r2SCAN meta-GGA run on KTlBr2 (P-3m1) finished: electron effective mass = 0.41 electron masses
revPBE run on B2Te5 (I4/m) finished: electron effective mass = 0.37 electron masses
DFT (PBE) run on F6LuSc (P2/m) (remark: doubtful) finished: electron effective mass = 3.32 electron masses
DFT-LDA run on BiBr3 (P6322), -4.5% (0001) biaxial strain, out-of-plane dimension fixed finished: electron effective mass = 0.57 electron masses
DFT (PBEsol) run on O2Ti (P6222) finished: electron effective mass = 1.15 electron masses; vs experiment: O2Ti (anatase, I41/amd): electron mass 1 m_e (smallest effective mass, slightly oxygen-deficient)
DFT (PBE) run on NbO5V (Cc), +1.5% uniaxial strain parallel to [001] (remark: doubtful) finished: electron effective mass = 1.79 electron masses
vdW-DF-cx run on HfLa2O6Pb (R-3), under 8 GPa finished: electron effective mass = 1.43 electron masses
vdW-DF2 run on AlO3Sc (Cm) finished: electron effective mass = 2.34 electron masses
DFT-LDA run on high quartz (O2Si), +0.75% uniaxial strain parallel to [1-100] finished: electron effective mass = 0.53 electron masses; vs experiment: O2Si (amorphous): electron mass 0.5 m_e (film, tunnelling effective mass, thermally grown thin oxide, Fowler-Nordheim tunnelling)
DFT (PBE) run on LaLuO8Ta2 (P2) finished: electron effective mass = 2.31 electron masses
DFT (PBE) run on CO8SiSn2 (C2), (100) in-plane biaxial strain of +2% finished: electron effective mass = 0.58 electron masses
DFT-LDA run on Al3B5N8 (Pmm2), at 1 GPa finished: electron effective mass = 0.75 electron masses